| formula | case | functional | remark | result |
|---|---|---|---|---|
| Mo(110) with half a monolayer of O adsorbed at three-fold hollows in a (2×1) pattern | Mo atom (bonded to 5 Cl) of intact adsorbed MoCl5, coverage 0.89 per nm² | PBEsol ΔSCF on r2SCAN+rVV10 geometries | not checked against measurements; partly dissociated, with a bond stretched by over 18%; at best metastable, as a reacted form is lower; about the mean of a spin-split line; less sure for a transition metal in a compound | core-level Mo 3d5/2 binding-energy shift (relative to Mo bonded to 6 C in gaseous hexacarbonylmolybdenum, after adding the adsorbate-free surface's work function) -0.68 eV |
| (2×2)-O/Ru(0001) (0.25 ML, hcp hollow) | Mo atom (bonded to 2 O and 2 Cl, and to O of the surface) of intact adsorbed MoO2Cl2, coverage 0.99 per nm² | r2SCAN ΔSCF on r2SCAN+rVV10 geometries | not checked against measurements; at best metastable, as a reacted form is lower; about the mean of a spin-split line; less sure for a transition metal in a compound | core-level Mo 3d5/2 binding-energy shift (relative to Mo bonded to 2 O and 2 Cl in gaseous MoO2Cl2, after adding the adsorbate-free surface's work function) -4.87 eV; initial-state part of the Mo 3d5/2 shift (relative to Mo bonded to 2 O and 2 Cl in gaseous MoO2Cl2, after adding the adsorbate-free surface's work function) -0.96 eV; final-state (screening) part of the Mo 3d5/2 shift (relative to Mo bonded to 2 O and 2 Cl in gaseous MoO2Cl2, after adding the adsorbate-free surface's work function) -3.91 eV |
| (101)-oriented α-cristobalite SiO2 with a single-silanol surface concentration of 4.9 × 10¹⁴ cm⁻² | Mo atom (in CHCl3MoO2; bonded to 2 O and 3 Cl, and to O of the surface) of the adsorbed product of the step O-MoCl4* + HCOOH → O-MoCl3(O2CH)* + HCl (earlier: MoCl5 binds at O-H and loses Cl as HCl), coverage 0.61 per nm² | HSE06 ΔSCF on r2SCAN+rVV10 geometries | not checked against measurements; the product may have lower forms; less sure, as electrons probably drifted into a level that the hole pulls down; about the mean of a spin-split line; functionals disagree widely; less sure for a transition metal in a compound | core-level Mo 3d5/2 binding-energy shift (relative to Mo bonded to 6 C in gaseous hexacarbonylmolybdenum) 4.67 eV |